First-principles data

According to DFT (r2SCAN), a cobalt substitutional on tantalum in hexagonal tantalum disilicide (P6222, #180) (element-rich limits at μ_i = μ_i(pure element) or where a vacancy formation energy reaches zero, other compounds neglected) (remark: not checked against measurements) has a dissolution energy of Co from bulk Co (Ta-rich) of 2.34 eV and a dissolution energy of Co from bulk Co (Si-rich) of 0.96 eV.
At the r²SCAN+rVV10 level, the reaction O-H* + Si(nPr)(OMe)3 → O-Si(nPr)(OMe)2* + MeOH (first ligand exchange) on SiO2(101) surface (α-cristobalite) bearing 4.9 OH/nm² as single silanols (periodic surface cell, 1.63 nm²) (remark: not checked against measurements) shows a ΔE_ads before reaction (negative if bound) of -1.08 eV, an overall reaction energy, from separated reactants to separated products of -0.79 eV, a reaction energy for the lowest-energy site found, between separated reactants and separated products of -0.96 eV, an energy of the adsorbed products relative to the separated reactants, before desorption of -1.21 eV and a desorption energy of the gaseous product of 0.42 eV.
According to TASK on r²SCAN geometries, InGaZnO4 (R3m) with Zr on 4% of the Ga sites (4.9×10²⁰ cm⁻³) (crystal with Ga and Zn in separate layers, periodic array of neutral dopants, at the undoped r2SCAN lattice, no spin-orbit coupling) (remark: not checked against measurements) has a VBM energy of the doped crystal relative to the pristine VBM, after alignment at the host cores of -0.020 eV, a Bloch character retained by the valence band edge of 97 %, a Zr character at the top of the valence band of 0.0 %, an E_C(doped) − E_C(undoped) with the host cores aligned of 0.005 eV, a Bloch character retained by the conduction band edge of 98 % and a Zr character of the CBM of 0.3 %.
At the HSE06 at r²SCAN's lattice level, a lithium substitutional on gallium adjacent to an interstitial hydrogen atom in wurtzite gallium mononitride (P63mc, #186) (charge -1, C3v symmetry, local vibrational mode: the 3rd highest of 6, mostly of atoms other than the defect's H and Li, in a phonon gap) (remark: its lab check passed, but had no case like this) shows a harmonic wavenumber of 507 cm^-1.
At the r²SCAN+rVV10//rev-vdW-DF2 level, the reaction W(CH3C(CH2)(CH3)N)((CH3)3CN)* → W((CH3)3CN)* + CH3C(CH2)(CH3)N* on Si-terminated tetragonal WSi2(112) (remark: the same calculation in rev-vdW-DF2 missed its lab check; the saddle has no imaginary mode on a rigid slab) shows an activation energy from the adsorbed reactant of 1.74 eV.
According to r²SCAN + one-dimensional multiphonon theory with HSE06 coupling, Se on O's site in InGaZnO4 (P2/m) (with its cations ordered, on the O site with 1 Ga + 3 In neighbours at a mean 2.15 Å, net spin 0 μB at charge +4 and 1 μB at charge +3) (remark: it has rearranged away from the named sites; one charge is never the lowest (negative U); an unsure charge correction; the carrier changes its orbital on the way; from an extrapolated curve; other routes probably dominate; such values missed their lab check badly, and real capture can be far faster) has a direct MPE electron capture cross section at 300 K (initial charge +4) of 1.7e-15 cm².
At the DFT (r2SCAN) level, an O vacancy (charge +1; the missing O was bonded to 1 Ga and 2 Zn; nearest metals Zn at 1.7 Å, Ga at 1.9 Å, Zn at 2.1 Å, Ga at 3.1 Å and Ga at 3.4 Å) in amorphous gallium-zinc oxide (1:1 Ga:Zn) (remark: not checked against measurements; a learned potential made the glass; this form is never the stable one in HSE06) shows an overall ESR hyperfine broadening from In, Ga and H nuclei (standard deviation σ) of 42.7 mT, a square root of the second central moment of the full EPR spectrum due to In, Ga and H hyperfine interactions without the nucleus contributing most of 2.8 mT and a participation ratio P of the spin distribution (~160-atom cell, whole cell = 1) of 0.048.
At the DFT (r2SCAN) level, ruthenium diffusion via vacancies in orthorhombic molybdenum hemicarbide (Pbcn, #60) (on the Mo site, paired with a V_Mo, axes a < c < b) shows a q_Bader(Ru) at the transition state of 0.19 e, a transition-state ruthenium magnetic moment of 0.46 μB, a relaxation volume ΔV_rel at the transition state of -2.8 Å³, a shortest Ru–C separation in the transition-state geometry of 1.97 angstrom and a shortest Ru–Mo separation in the transition-state geometry of 2.45 angstrom.
According to PBEsol + Landauer transport, the C54 TiSi2(001) / 6.8 B atoms per nm² / C54 TiSi2(001) junction (listed from the bottom up, close-packed rows parallel, with a the shortest axis and c the longest) (remark: the same calculation in r2SCAN missed its lab check on sharp joins of pure metals; an idealized interface; a lower structure may exist) has an areal resistance of 2.03 fΩ m², a mean reflection coefficient for electrons of 52.2 % and a G/A (Landauer) of 0.2571 ×10¹⁵ S/m².
At the DFT (r2SCAN) level, zinc on the Ni sublattice at the Σ3 (112)[1-10] symmetric tilt grain boundary in NiAl with the CsCl structure (2.49 solutes per nm² of boundary) shows a minimum Zn-Ni distance of 2.42 angstrom, a minimum Zn-Al distance of 2.52 angstrom and a solute-induced expansion normal to the boundary (relative to the clean boundary) of 0.06 angstrom.
According to scalar-relativistic r²SCAN, the Ar + Ni system (two neutral atoms in free space) (lowest-energy electronic state found) has an energy of the highest occupied orbital at an internuclear distance of 0.5 Å of -2.79 eV, an energy of the highest occupied orbital at an internuclear distance of 0.6 Å of -4.90 eV, an energy of the highest occupied orbital at an internuclear distance of 0.7 Å of -5.21 eV, an energy of the highest occupied orbital at an internuclear distance of 0.8 Å of -5.73 eV, an energy of the highest occupied orbital at an internuclear distance of 0.9 Å of -6.35 eV and an energy of the highest occupied orbital at an internuclear distance of 1 Å of -6.85 eV.
According to harmonic transition-state theory on optB88-vdW//rev-vdW-DF2, the reaction Al(N(CH3)2)3* + RuCl4* → Al(N(CH3)2)3Cl* + RuCl3* on Al-terminated RuAl(100) (remark: the same calculation in rev-vdW-DF2 missed its lab check on barriers; the barrier may be too low, as DFT didn't follow the whole path; a lower minimum lies just before the saddle; only an estimate, as no saddle converged) has a 200 °C forward rate constant per site at unit coverages, log10(k/s⁻¹) of 10.4, a 300 °C forward rate constant per site at unit coverages, log10(k/s⁻¹) of 10.9 and a 400 °C forward rate constant per site at unit coverages, log10(k/s⁻¹) of 11.3.
At the DFT (r2SCAN) level, an aluminum vacancy in orthorhombic ZrAl (Cmcm, #63) (remark: it's magnetic in only some functionals) shows a point-defect relaxation volume from a 192-site supercell calculation of -5.3 Å³ and a minimum distance between the vacant lattice site and Al of 2.61 angstrom.
According to DFT (LDA), HfO2:Al (Pca2₁, 6.25% cation-site substitution, 1.56% of O sites vacant for charge balance) ((111)-oriented film at -1% epitaxial strain, biaxial, one Hf30Al2O63 special quasirandom structure, uniform switching through the t-phase) (remark: the same calculation in r2SCAN+rVV10 missed its lab check; the tetragonal structure is distorted; real films switch at far lower fields) has a forward-switching intrinsic E_c, from the steepest gradient of the energy–polarization path of 7.6 MV/cm and an E_c,int from the path's maximum slope, backward direction of 6.5 MV/cm.
At the DFT (r2SCAN) level, Ru at the coincidence interface of Mo(001) with TiN(001) (substituting on the most compressed Mo site, one solute atom per 0.79 nm², matched at 8:9 surface cells, rotated by 45°, TiN strained by -0.7% and -0.7%) (remark: not checked against measurements; an idealized interface, with no sites tried inside the TiN) shows a solute segregation energy, referenced to a substitutional site in bulk Mo (negative values favour segregation) of -0.82 eV.
According to transition-state theory on rev-vdW-DF2//r²SCAN+rVV10, the etch step (*NH)2(*O)Si(OH) + H2O(g) → (*NH)(*O)Si(OH)2 + *NH2 (H2O breaking the Si-N back bond) on amorphous Si2N2O surface with 1.7 NH2/nm², 3.4 OH/nm² and 3.4 NH/nm² (site: Si, initial bonds: O 1.62 Å, O 1.66 Å, N 1.70 Å, N 1.73 Å, bond broken: 1.73 Å, cell area: 1.18 nm²) (remark: r2SCAN+rVV10 missed its lab check on barriers; its edge-sharing tetrahedra may be unusually reactive; one patch of a glass that a learned potential made; one site of one small amorphous model; the surface is metastable, as it has a lower form) has a log10 of the rate of passage through the TS in s⁻¹ per free site from the gas-phase reactant at 1 Torr and 25 °C of -10.7, a log10 of the rate of passage through the TS in s⁻¹ per free site from the gas-phase reactant at 1 Torr and 250 °C of -5.6, a log10 of the rate of passage through the TS in s⁻¹ per free site from the gas-phase reactant at 1 Torr and 600 °C of -2.7, a log10 of the rate constant in s⁻¹ for reaction from the adsorbed state at 25 °C of -10.6, a log10 of the rate constant in s⁻¹ for reaction from the adsorbed state at 250 °C of -1.0 and a log10 of the rate constant in s⁻¹ for reaction from the adsorbed state at 600 °C of 4.1.